compound & space group & theory & result & experiment \\
\hline
calcium ruthenium hydride (Ca$_{2}$RuH$_{4}$) & I4/mmm, No. 139 & DFT-r2SCAN & density 3.48 g/cm³; states at Fermi level 0.019 per eV per atom & - \\
CsCl-type HfPd & - & DFT-r2SCAN & density 13.06 g/cm³; energy above competing phases 87 meV/atom; cohesive energy 5.83 eV/atom; states at Fermi level 0.83 per eV per atom & - \\
KAcPo$_{2}$ & P$\bar{3}$m1, No. 164 & r2SCAN+rVV10 & density 6.46 g/cm³; energy above competing phases 42 meV/atom; cohesive energy 3.87 eV/atom & - \\
YNi4P2 & P42/mnm & DFT-r2SCAN & density 7.19 g/cm³; energy above competing phases 9 meV/atom; cohesive energy 5.07 eV/atom; states at Fermi level 0.72 per eV per atom & - \\
BiI$_{2}$Cl & C2/m, No. 12 & r2SCAN+D4 & density 5.14 g/cm³; energy above competing phases 27 meV/atom & - \\
α-boron oxide & P3$_{1}$21, No. 152 & r2SCAN+rVV10 & density 2.60 g/cm³; cohesive energy 6.81 eV/atom & density = 2.56 g/cm³ (B2O3-I (hexagonal)), cohesive energy = 6.4718 eV per atom (hexagonal, 0 K) \\
CaSmCuCoO6 & R3 & DFT-r2SCAN & density 6.41 g/cm³; energy above competing phases 49 meV/atom & - \\
ScHfAsTe$_{2}$ & R3m, No. 160 & r2SCAN+rVV10 & density 7.04 g/cm³; energy above competing phases 37 meV/atom; cohesive energy 5.00 eV/atom; states at Fermi level 0.25 per eV per atom & - \\
KPbCoO4 & P2/c & r2SCAN+rVV10 & density 5.95 g/cm³; cohesive energy 4.26 eV/atom & - \\
barium zinc antimonide (BaZnSb$_{2}$) & P2$_{1}$/m, No. 11 & r2SCAN+rVV10 & density 6.18 g/cm³; energy above competing phases -3 meV/atom; cohesive energy 3.13 eV/atom; states at Fermi level 0.07 per eV per atom & BaZnSb2 (SrZnBi2 type, I4/mmm): density = 6.12 g/cm³ (single crystal, X-ray density, X-ray diffraction) \\
sodium thallium telluride (Na$_{4}$Tl$_{15}$Te$_{20}$) & I4, No. 79 & r2SCAN+rVV10 & density 7.45 g/cm³; energy above competing phases 66 meV/atom; cohesive energy 2.64 eV/atom; states at Fermi level 0.25 per eV per atom & - \\
OsRhAl$_{2}$ intermetallic & Fm$\bar{3}$m, No. 225 & DFT-r2SCAN & density 10.82 g/cm³; cohesive energy 6.02 eV/atom; states at Fermi level 0.244 per eV per atom & - \\
thallium cadmium fluoride fluoroperovskite & Pm$\bar{3}$m, No. 221 & DFT-r2SCAN & density 7.24 g/cm³; energy above competing phases 8 meV/atom; cohesive energy 3.41 eV/atom & density = 7.309 g/cm³ (perovskite (cubic), 298 K, X-ray) \\
sodium antimony disulfide & Cc, No. 9 & DFT-r2SCAN & density 3.42 g/cm³; energy above competing phases 14 meV/atom; cohesive energy 3.18 eV/atom & NaSbS2 (β, NaCl type, high-temperature modification, Fm-3m): density = 3.6 g/cm³ (X-ray density) \\
K5V3F20 & C2/m & r2SCAN+rVV10 & density 2.93 g/cm³; energy above competing phases 35 meV/atom; cohesive energy 4.39 eV/atom & - \\
Cd2WO4F2 & Fmm2 & r2SCAN+rVV10 & density 6.93 g/cm³; cohesive energy 4.75 eV/atom & - \\
barium zinc sulfide (BaZn$_{8}$S$_{9}$) & P$\bar{4}$m2, No. 115 & DFT-r2SCAN & density 4.28 g/cm³; energy above competing phases 27 meV/atom; cohesive energy 3.35 eV/atom & - \\
molybdenum oxytetrafluoride & I4, No. 79 & r2SCAN+D4 & density 3.80 g/cm³; energy above competing phases -36 meV/atom & - \\
calcium tin sulfide (CaSn$_{3}$S$_{4}$) & Cmc2$_{1}$, No. 36 & r2SCAN+rVV10 & density 4.57 g/cm³; cohesive energy 4.08 eV/atom & - \\
antimony oxychloride & Pnma, No. 62 & r2SCAN+D4 & density 4.10 g/cm³ & SbOCl (P21/c): density = 4.31 g/cm³ (directly measured density) \\
MoSi2-type TaNi$_{2}$ & - & DFT-PBE & density 12.45 g/cm³; energy above competing phases -3 meV/atom; cohesive energy 6.23 eV/atom; states at Fermi level 0.44 per eV per atom & - \\
ThOsGe2 & Cmcm & DFT-r2SCAN & density 11.62 g/cm³; energy above competing phases 74 meV/atom; cohesive energy 5.96 eV/atom; states at Fermi level 0.54 per eV per atom & - \\
silver oxide & I4$_{1}$/amd, No. 141 & DFT-r2SCAN & density 8.52 g/cm³; energy above competing phases 33 meV/atom; states at Fermi level 0.33 per eV per atom & Ag2O (cubic, Pn-3m): density = 7.22 g/cm³ (298 K) \\
Na$_{3}$WO$_{3}$N & Pmn2$_{1}$, No. 31 & DFT-r2SCAN & density 4.15 g/cm³; energy above competing phases -6 meV/atom; cohesive energy 4.85 eV/atom & - \\
rubidium copper rhodium bromide (Rb$_{2}$CuRhBr$_{6}$) & P$\bar{3}$m1, No. 164 & r2SCAN+rVV10 & density 4.82 g/cm³; energy above competing phases 19 meV/atom; cohesive energy 3.15 eV/atom & - \\
lithium copper titanium selenide (Li$_{3}$CuTiSe$_{4}$) & P$\bar{4}$2m, No. 111 & r2SCAN+rVV10 & density 3.71 g/cm³; energy above competing phases 43 meV/atom; cohesive energy 3.89 eV/atom & - \\
sodium hydroxide & Imm2, No. 44 & DFT-r2SCAN & density 2.27 g/cm³; energy above competing phases 41 meV/atom; cohesive energy 3.48 eV/atom & NaOH (Cmcm): density = 2.03 g/cm³, cohesive energy = 999.75 kJ/mol (enthalpy of atomisation at 298 K) \\
magnesium beryllium carbide (MgBeC) & P6$_{3}$/mmc, No. 194 & DFT-r2SCAN & density 2.64 g/cm³; energy above competing phases 176 meV/atom; cohesive energy 4.34 eV/atom & - \\
K$_{8}$Li$_{6}$Be$_{6}$GeF$_{30}$ & P3, No. 143 & r2SCAN+rVV10 & density 2.52 g/cm³; energy above competing phases 28 meV/atom; cohesive energy 4.67 eV/atom & - \\
rubidium platinum sulfide (Rb$_{2}$Pt$_{3}$S$_{4}$) & Fmmm, No. 69 & r2SCAN+rVV10 & density 6.68 g/cm³; energy above competing phases 16 meV/atom; cohesive energy 4.42 eV/atom & - \\
BAsO3 & Cc & DFT-r2SCAN & density 3.23 g/cm³; energy above competing phases 29 meV/atom; cohesive energy 5.39 eV/atom & - \\
Pd5Bi3 & P63/mcm & DFT-PBE & density 11.59 g/cm³; energy above competing phases 41 meV/atom; cohesive energy 3.51 eV/atom; states at Fermi level 0.64 per eV per atom & - \\